Computed values

We ran AM05 on ZrCoBi in F-43m (+2% uniaxial strain along [110], other dimensions held) and found that its theoretical smallest direct gap is 1.667 eV.
When Sn₂BaO₃ in C2/c is calculated with PBEsol, the theoretical smallest direct gap is 1.553 eV.